- Zn₀.₂₅Mg₀.₇₅S₀.₅₆₂₅Se₀.₄₃₇₅/Ge heterojunction grown on GaAs(110): HSE06 with spin–orbit coupling (remark: this method failed a lab check: barrier for electrons) conduction band offset (Ge relative to Zn₀.₂₅Mg₀.₇₅S₀.₅₆₂₅Se₀.₄₃₇₅) -0.273 eV
- Zn0.375Cd0.625Se/Zn0.5625Mg0.4375Se on InP(001): HSE06 with spin–orbit coupling conduction band offset (Zn₀.₅₆₂₅Mg₀.₄₃₇₅Se relative to Zn₀.₃₇₅Cd₀.₆₂₅Se) 0.722 eV, valence band offset (Zn₀.₃₇₅Cd₀.₆₂₅Se relative to Zn₀.₅₆₂₅Mg₀.₄₃₇₅Se) 0.305 eV, calculated energy gap of Zn₀.₃₇₅Cd₀.₆₂₅Se 1.62 eV, calculated energy gap of Zn₀.₅₆₂₅Mg₀.₄₃₇₅Se 2.64 eV
- Cd0.875Mg0.125Se/ZnTe on ZnTe(110): HSE06 with spin–orbit coupling conduction band offset (ZnTe relative to Cd₀.₈₇₅Mg₀.₁₂₅Se) 1.24 eV, valence band offset (Cd₀.₈₇₅Mg₀.₁₂₅Se relative to ZnTe) -0.866 eV, calculated energy gap of Cd₀.₈₇₅Mg₀.₁₂₅Se 1.62 eV, calculated energy gap of ZnTe 1.99 eV
- Si0.65625Ge0.3125Sn0.03125/Ge on Si(001): HSE06 with spin–orbit coupling conduction band offset (Ge relative to Si₀.₆₅₆₂₅Ge₀.₃₁₂₅Sn₀.₀₃₁₂₅) 0.305 eV, valence band offset (Si₀.₆₅₆₂₅Ge₀.₃₁₂₅Sn₀.₀₃₁₂₅ relative to Ge) -0.614 eV, calculated energy gap of Si₀.₆₅₆₂₅Ge₀.₃₁₂₅Sn₀.₀₃₁₂₅ 0.764 eV, calculated energy gap of Ge 0.455 eV
- Zn0.125Cd0.875Se/Cd0.375Mg0.625S0.3125Se0.6875 on Zn0.25Cd0.75Se(001): HSE06 with spin–orbit coupling conduction band offset (Cd₀.₃₇₅Mg₀.₆₂₅S₀.₃₁₂₅Se₀.₆₈₇₅ relative to Zn₀.₁₂₅Cd₀.₈₇₅Se) 0.666 eV, valence band offset (Zn₀.₁₂₅Cd₀.₈₇₅Se relative to Cd₀.₃₇₅Mg₀.₆₂₅S₀.₃₁₂₅Se₀.₆₈₇₅) 0.594 eV, calculated energy gap of Zn₀.₁₂₅Cd₀.₈₇₅Se 1.44 eV, calculated energy gap of Cd₀.₃₇₅Mg₀.₆₂₅S₀.₃₁₂₅Se₀.₆₈₇₅ 2.70 eV
- InAsP (P content 18.75%)/Cd₀.₃₁₂₅Mg₀.₆₈₇₅Se₀.₆₂₅Te₀.₃₇₅ heterojunction grown on CdS₀.₇₅Te₀.₂₅(110): HSE06 with spin–orbit coupling (remark: this method failed a lab check: barrier for electrons) conduction band offset (Cd₀.₃₁₂₅Mg₀.₆₈₇₅Se₀.₆₂₅Te₀.₃₇₅ relative to InAs₀.₈₁₂₅P₀.₁₈₇₅) 0.952 eV
- AlN/In₀.₁₈₇₅Al₀.₃₇₅Ga₀.₄₃₇₅N heterojunction grown on GaN(0001): HSE06 with spin–orbit coupling conduction band offset (In₀.₁₈₇₅Al₀.₃₇₅Ga₀.₄₃₇₅N relative to AlN) -1.48 eV, calculated energy gap of AlN 5.08 eV, calculated energy gap of In₀.₁₈₇₅Al₀.₃₇₅Ga₀.₄₃₇₅N 3.20 eV
- Al0.875Ga0.125As/Al0.4375Ga0.5625As on GaAs(001): HSE06 with spin–orbit coupling conduction band offset (Al₀.₄₃₇₅Ga₀.₅₆₂₅As relative to Al₀.₈₇₅Ga₀.₁₂₅As) 0.209 eV, valence band offset (Al₀.₈₇₅Ga₀.₁₂₅As relative to Al₀.₄₃₇₅Ga₀.₅₆₂₅As) -0.258 eV, calculated energy gap of Al₀.₈₇₅Ga₀.₁₂₅As 1.96 eV, calculated energy gap of Al₀.₄₃₇₅Ga₀.₅₆₂₅As 1.92 eV
- ZnCdSe (Zn content 6.25%)/HgMgSe (Hg content 31.25%) heterojunction grown on Zn₀.₅₆₂₅Cd₀.₄₃₇₅Se(001): HSE06 with spin–orbit coupling conduction band offset (Hg₀.₃₁₂₅Mg₀.₆₈₇₅Se relative to Zn₀.₀₆₂₅Cd₀.₉₃₇₅Se) 0.265 eV, valence band offset (Zn₀.₀₆₂₅Cd₀.₉₃₇₅Se relative to Hg₀.₃₁₂₅Mg₀.₆₈₇₅Se) 0.273 eV, calculated energy gap of Zn₀.₀₆₂₅Cd₀.₉₃₇₅Se 1.34 eV, calculated energy gap of Hg₀.₃₁₂₅Mg₀.₆₈₇₅Se 1.88 eV
- AlAsP (P content 56.25%)/AlP heterojunction grown on AlAs₀.₄₃₇₅P₀.₅₆₂₅(110): HSE06 with spin–orbit coupling conduction band offset (AlP relative to AlAs₀.₄₃₇₅P₀.₅₆₂₅) -0.112 eV, valence band offset (AlAs₀.₄₃₇₅P₀.₅₆₂₅ relative to AlP) 0.201 eV, calculated energy gap of AlAs₀.₄₃₇₅P₀.₅₆₂₅ 2.07 eV, calculated energy gap of AlP 2.16 eV
- β-(Al₀.₇₅Ga₀.₂₅)₂O₃/β-AlGaO₃ heterojunction grown on β-AlGaO₃(010): a dielectric-dependent hybrid with spin–orbit coupling conduction band offset (β-AlGaO3 relative to β-(Al0.75Ga0.25)2O3) -0.406 eV, calculated energy gap of β-(Al0.75Ga0.25)2O3 6.93 eV, calculated energy gap of β-AlGaO₃ 6.41 eV
- SiGe (Ge content 62.5%)/Si heterojunction grown on Si(110): HSE06 with spin–orbit coupling conduction band offset (Si relative to Si₀.₃₇₅Ge₀.₆₂₅) -0.130 eV, valence band offset (Si₀.₃₇₅Ge₀.₆₂₅ relative to Si) 0.678 eV, calculated energy gap of Si₀.₃₇₅Ge₀.₆₂₅ 0.575 eV, calculated energy gap of Si 1.12 eV